Calculated properties

According to DFT-LDA, Pb3SnSeS3 [Pm-3m] (remark: doubtful: the cell and its end members may not have kept one structure) has a Pb4SeS3–Sn4SeS3 mixing energy (Pm-3m endmembers as reference) of 6.919 meV atom⁻¹.